crystal	space group	theory	remark	result
strontium digermanide (SrGe₂)	P3̄m1, No. 164	r2SCAN+SOC	The undoped crystal's own electrons and holes change the coefficient by 10 μV/K or more up to 10²⁰ per cm³ at 300 K, up to 10²⁰ at 600 K and up to 10²⁰ at 900 K, and the second set's often at heavier doping and lower temperature too. Those values, of which some even have their sign reversed, hang on the overlap, and on giving electrons and holes the same relaxation time. r2SCAN can close a real gap. HSE06 gives these bands no gap	intrinsic carrier density at 300 K 1.7e+20 cm^-3; intrinsic carrier density at 600 K 2e+20 cm^-3; intrinsic carrier density at 900 K 2.4e+20 cm^-3
Ag₃NSeO₃	R3c, No. 161	r2SCAN+SOC	The undoped crystal's own electrons and holes change the coefficient by 10 μV/K or more up to 10¹⁹ per cm³ at 900 K, and the second set's often at heavier doping and lower temperature too. Those values, of which some even have their sign reversed, hang on the gap, and on giving electrons and holes the same relaxation time. r2SCAN usually makes a gap too narrow. HSE06 gives these bands a gap of 1.84 eV	intrinsic carrier density at 600 K 2.3e+16 cm^-3; intrinsic carrier density at 900 K 8.3e+17 cm^-3
ErHCl	R3̄m, No. 166	HSE06	-	intrinsic carrier density at 300 K 4.4e+20 cm^-3; intrinsic carrier density at 600 K 4.7e+20 cm^-3; intrinsic carrier density at 900 K 5.1e+20 cm^-3
BeZnSn₂As₄	I4̄, No. 82	r2SCAN+SOC	The undoped crystal's own electrons and holes change the coefficient by 10 μV/K or more up to 10¹⁸ per cm³ at 900 K, and the second set's often at heavier doping and lower temperature too. Those values hang on the gap, and on giving electrons and holes the same relaxation time. r2SCAN usually makes a gap too narrow. HSE06 gives these bands a gap of 1.09 eV	intrinsic carrier density at 600 K 1.5e+16 cm^-3; intrinsic carrier density at 900 K 4.1e+17 cm^-3
IrSbSe₄	C2/m, No. 12	HSE06+SOC	-	intrinsic carrier density at 600 K 1.3e+16 cm^-3; intrinsic carrier density at 900 K 6.5e+17 cm^-3
vacancy-ordered double perovskite rubidium hexabromopalladate	Fm3̄m, No. 225	r2SCAN+SOC	The undoped crystal's own electrons and holes change the coefficient by 10 μV/K or more up to 10¹⁹ per cm³ at 600 K and up to 10²⁰ at 900 K, and the second set's often at heavier doping and lower temperature too. Those values, of which some even have their sign reversed, hang on the gap, and on giving electrons and holes the same relaxation time. r2SCAN usually makes a gap too narrow. HSE06 gives these bands a gap of 1.22 eV	intrinsic carrier density at 300 K 1.9e+15 cm^-3; intrinsic carrier density at 600 K 1e+18 cm^-3; intrinsic carrier density at 900 K 1.1e+19 cm^-3
Sr₂CaAsN	Imma, No. 74	r2SCAN+SOC	The undoped crystal's own electrons and holes change the coefficient by 10 μV/K or more up to 10¹⁸ per cm³ at 900 K, and the second set's often at heavier doping and lower temperature too. Those values hang on the gap, and on giving electrons and holes the same relaxation time. r2SCAN usually makes a gap too narrow. HSE06 gives these bands a gap of 1.09 eV	intrinsic carrier density at 600 K 1.7e+16 cm^-3; intrinsic carrier density at 900 K 4.3e+17 cm^-3
In₅S₅Br	Pmn2₁, No. 31	r2SCAN+SOC	-	intrinsic carrier density at 900 K 3e+16 cm^-3
Sn₂Sb₂Te₄S	P3̄m1, No. 164	r2SCAN+SOC	The undoped crystal's own electrons and holes change the coefficient by 10 μV/K or more up to 10¹⁸ per cm³ at 300 K, up to 10¹⁹ at 600 K and up to 10²⁰ at 900 K, and the second set's often at heavier doping and lower temperature too. Those values hang on the gap, and on giving electrons and holes the same relaxation time. r2SCAN usually makes a gap too narrow. HSE06 gives these bands a gap of 0.11 eV	intrinsic carrier density at 300 K 2.7e+17 cm^-3; intrinsic carrier density at 600 K 3.3e+18 cm^-3; intrinsic carrier density at 900 K 1.6e+19 cm^-3
ScSeS	C2/m, No. 12	r2SCAN+SOC	The undoped crystal's own electrons and holes change the coefficient by 10 μV/K or more up to 10¹⁹ per cm³ at 600 K and up to 10²⁰ at 900 K, and the second set's often at heavier doping and lower temperature too. Those values hang on the gap, and on giving electrons and holes the same relaxation time. r2SCAN usually makes a gap too narrow. HSE06 gives these bands a gap of 0.89 eV	intrinsic carrier density at 300 K 2.5e+16 cm^-3; intrinsic carrier density at 600 K 2.8e+18 cm^-3; intrinsic carrier density at 900 K 1.9e+19 cm^-3
InSbSe	Cm, No. 8	r2SCAN+SOC	-	intrinsic carrier density at 600 K 3.7e+14 cm^-3; intrinsic carrier density at 900 K 3.7e+16 cm^-3
CaPdP₂O₇	Imma, No. 74	r2SCAN+SOC	The undoped crystal's own electrons and holes change the coefficient by 10 μV/K or more up to 10¹⁸ per cm³ at 600 K and up to 10¹⁹ at 900 K, and the second set's often at heavier doping and lower temperature too. Those values hang on the gap, and on giving electrons and holes the same relaxation time. r2SCAN usually makes a gap too narrow. HSE06 gives these bands a gap of 2.38 eV	intrinsic carrier density at 600 K 5e+17 cm^-3; intrinsic carrier density at 900 K 8.9e+18 cm^-3